Simulation summary

Q: What does LC-ωPBE-D3(BJ)/SMD//B3LYP-D4 with no outer waters give for the aqueous conversion of [Zr(C4H4O5)(H2O)5]²⁺ (distorted capped trigonal prismatic, singlet, ligand bound by 1 alcohol O and 1 carboxyl O, protonated at carboxyl O) to [Zr(C4H5O5)(OH)(H2O)4]²⁺ (pentagonal bipyramidal, singlet, ligand bound by 1 alcohol OH and 1 carboxyl O, protonated at carboxyl O and coordinated alcohol O) (balanced by liquid water; ligand, in any protonation state: L-malate) (remark: not checked against measurements)?
A: The standard Gibbs energy change (ΔG°, 25 °C) is 1.8 kJ/mol.

Q: What does HSE06 on r2SCAN geometries give for an O atom (bonded to 2 In and 2 Zn; 2.87 Å from the defect) at an O vacancy with two H 4.1 and 4.2 Å away (charge 0; as two H on metals; the missing O was bonded to 4 In; the metals nearest to the vacant site are In at 2.3 Å, In at 2.6 Å, In at 2.6 Å, In at 2.8 Å and Zn at 3.0 Å) in amorphous ternary oxide containing indium and zinc in a mole ratio of 1 to 2 (remark: such values missed their lab check; a learned potential made the glass; the sign means little, as η is near 1)?
A: The ¹⁷O NMR quadrupolar coupling parameter C_Q is -2.75 MHz.

Q: What does HSE06-D3(BJ)//r2SCAN+rVV10 give for the reaction Te(C2H5)2(g) → TeC2H5* + C2H5* (dissociative adsorption; TeC2H5 goes to the As atom and C2H5 to the Al atom) at two bonded surface atoms (bare Al and bare As) on clean (110) surface of AlAs (slab area 1.36 nm² per cell) (remark: its k-points omit Γ, so the gap may be too wide)?
A: The calculated thin-slab E_g including surface states prior to reaction is 2.20 eV, the pre-reaction HOMO level of the slab relative to E_vac is -6.00 eV, the lowest unoccupied energy level of the starting slab with respect to vacuum is -3.81 eV, the calculated thin-slab band gap including surface states at the transition state is 0.84 eV and the calculated gap between the highest occupied and lowest unoccupied levels of the thin slab bearing the adsorbed products (surface states included) is 2.24 eV.

Task: estimate the r2SCAN+rVV10//rev-vdW-DF2 result for the reaction Zr(CH3)F3* + H* → ZrF3* + CH4* on Al-terminated D023-ZrAl3(110) (remark: the same calculation in rev-vdW-DF2 missed its lab check; the saddle is only one stage's, and another may be higher; DFT didn't follow the whole path).
Answer: barrier height from the separately adsorbed reactants 0.95 eV

Task: estimate the optB88-vdW//rev-vdW-DF2 result for CH3NHCH2CH2N(CH3)CH3 adsorbed on Al-terminated NiAl(100) (remark: the same calculation in rev-vdW-DF2 missed its lab check).
Answer: E_ads (negative if bound) -2.16 eV and formation energy w.r.t. CH4(g) + NH3(g) + H2(g) 2.80 eV

Task: estimate the r2SCAN result for an O atom (bonded to 2 In and 2 Ga; to 2 In and 1 Ga without the defect; 2.69 Å from the defect) at an O vacancy with two H 2.1 and 4.1 Å away (charge +2; as one H on metal and a hydroxyl; the missing O was bonded to 1 In and 2 Ga; the metals nearest to the vacant site are Ga at 2.4 Å, In at 2.5 Å, Ga at 2.6 Å, In at 3.2 Å and In at 3.3 Å) in amorphous 3:2:1 indium-gallium-zinc oxide (remark: such values missed their lab check; a learned potential made the glass).
Answer: ¹⁷O NMR quadrupolar coupling parameter C_Q 2.41 MHz and η_Q 0.31

Q: What does DD-r2SCAN give for a S-on-N substitution adjacent to a Mn-on-Ga substitution in wurtzite gallium mononitride (ground-state configuration in each charge state) (remark: its two charges lie on unlike sites or axes; not checked against measurements)?
A: The (+1/0) thermodynamic transition level above the valence band edge is 1.43 eV, the pressure coefficient of the energy separation from the VBM up to the (+1/0) level is 13 meV/GPa and the d[E_C − ε(+1/0)]/dP is 25 meV/GPa.

Q: What does RPBE ΔSCF on r2SCAN+rVV10 geometries give for an O atom (in C5H7O2; bonded to C, and to Ir of the surface; O-C 1.25 Å, O-surface Ir 2.14 Å) of the adsorbed product of the step Cu(acac)2 → Cu(acac)* + acac* on pristine iridium (111) substrate (adsorbate coverage of 0.98 per nm²) (remark: not checked against measurements; the product may have lower forms)?
A: The O 1s BE shift from O with 2 bonded H neighbors in H2O vapor (WF of the adsorbate-free surface added) is -3.31 eV.